DFT results

When AsScSeTe<sub>2</sub> in R-3m, No. 166 is calculated with LDA (remark: doubtful: it includes the strain energy of another functional's geometry), the formation energy from the elements is -0.68 eV per atom. We ran HSE06 on K<sub>2</sub>PtAs<sub>2</sub> in Cmcm, No. 63 (remark: without LO-TO splitting) and found that its highest-frequency Γ mode without LO–TO splitting is 297 cm⁻¹. We ran HSE06 on PdB in I4/mmm, No. 139 and found that its average volume per atom is 13.3 Å³/atom. We ran PBEsol on Rb2K2SeS in Pmn21 (-1% biaxial strain in the (010) plane) and found that its lowest q = 0 optical phonon frequency ν<sub>opt</sub> (minus sign if imaginary) is 47.91 cm⁻¹, its one-third of the trace of the high-frequency dielectric tensor is 3.706 and its orientationally averaged refractive index in the long-wavelength limit is 1.925. We ran HISS on LuZrSbO<sub>6</sub> in P312, No. 149 and found that its theoretical smallest valence-to-conduction band gap at the same k-point is 5.866 eV. When Pd<sub>2</sub>AgGa in P4/mmm, No. 123 is calculated with r2SCAN, the ρ<sub>0λ</sub> within the basal plane is 12.25 10⁻¹⁶ Ω m² and the c-axis resistivity–mean free path product is 9.524 10⁻¹⁶ Ω m². We ran r2SCAN on CuSn<sub>2</sub> in Fm-3m, No. 225 and found that its lowest q = 0 optical phonon frequency ν<sub>opt</sub> (minus sign if imaginary) is 112.0 cm⁻¹. When AlHfPtPd in F-43m, No. 216 is calculated with vdW-DF-cx, the theoretical E<sub>gap</sub> is 0.00 eV. When Ag2HgSiSe4 in Pmn21 is calculated with PBEsol (remark: without LO-TO splitting), the highest-frequency Γ mode without LO–TO splitting is 407 cm⁻¹. We ran MACE-MPA-0 (machine-learned potential) on PdAgC<sub>2</sub> in R-3m, No. 166 (remark: doubtful: it relaxed to a cell whose proportions differ from the given one's by over 8%) and found that its formation energy from the elements is 1.58 eV per atom. We ran r²SCAN+D3(BJ) on SrMgPO<sub>4</sub>F in C2/c, No. 15 (remark: doubtful: it includes the strain energy of another functional's geometry) and found that its formation energy from the elements is -3.31 eV per atom. When TaRh<sub>2</sub>Zn in P4/mmm, No. 123 is calculated with HSE06 (remark: without LO-TO splitting), the highest-frequency Γ mode without LO–TO splitting is 202 cm⁻¹.